Computed values

- Ir$_{4}$Sr$_{3}$Ba (No. 6): optB88-vdW density of states within about 0.4 eV of the Fermi energy 0.546 states/eV per atom
- CoRaTeO$_{6}$ (No. 149), neutral native radium interstitial, supercell of 27 atoms: r2SCAN density of states within about 0.4 eV of the Fermi energy 0.287 states/eV per atom, spin polarization near the Fermi level -60.09 %, total magnetization of the cell 1 Bohr magnetons, largest single-site spin moment (m$_{max}$) 0.249 Bohr magnetons
- AgYS$_{2}$ (No. 19): HSE06 theoretical largest spacing between adjacent energy levels near the Fermi level 2.562 eV, theoretical energy gap between occupied and unoccupied states 2.562 eV
- PbHgMgSiP$_{4}$ (No. 82): PET-OMAD-S+D3(BJ) (machine-learned potential) stiffness matrix element C44 35.13 GPa, maximum zone-centre phonon frequency ω$_{max}$ of the modelled cell 466.6 1/cm, excess enthalpy over a mechanical mixture of I$\bar{4}$ MgHgSi$_{2}$P$_{4}$ and I$\bar{4}$ MgHgPb$_{2}$P$_{4}$ 5.917 meV atom⁻¹, ν (Hill average) 0.333, aggregate compressional wave velocity V$_{P}$ 4.436 km/s, transverse acoustic velocity v$_{T}$ in polycrystalline form 2.220 km/s